DFT results

Compound & Symmetry & Theory & Result \\
\hline
RhPt4Zn5 & P4/mmm & r2SCAN & intraband plasma frequency 5.32 eV; √⟨v_F²⟩ 7.29 ×10⁵ m/s; figure of merit ρ$_{0λ}$ 14.0 ×10⁻¹⁶ Ω m²; ħω_p,min 4.63 eV; highest plasma frequency ω$_p$ in any direction 5.63 eV; product of resistivity and electron mean free path along the most favourable axis 11.7 ×10⁻¹⁶ Ω m² \\
copper nickel tin sulfide & #5 & r2SCAN & intraband plasma frequency 0.98 eV; √⟨v_F²⟩ 2.57 ×10⁵ m/s; figure of merit ρ$_{0λ}$ 145 ×10⁻¹⁶ Ω m²; ħω_p,min 0.40 eV; highest plasma frequency ω$_p$ in any direction 1.43 eV; product of resistivity and electron mean free path along the most favourable axis 76.2 ×10⁻¹⁶ Ω m² \\
LaPtCu2Ga2 & Cmmm & r2SCAN & intraband plasma frequency 5.26 eV; √⟨v_F²⟩ 5.84 ×10⁵ m/s; figure of merit ρ$_{0λ}$ 11.0 ×10⁻¹⁶ Ω m²; ħω_p,min 4.56 eV; highest plasma frequency ω$_p$ in any direction 6.20 eV; product of resistivity and electron mean free path along the most favourable axis 9.02 ×10⁻¹⁶ Ω m² \\
Ba$_4$Au & #221 & r2SCAN & intraband plasma frequency 1.97 eV; √⟨v_F²⟩ 3.87 ×10⁵ m/s; figure of merit ρ$_{0λ}$ 51.4 ×10⁻¹⁶ Ω m² \\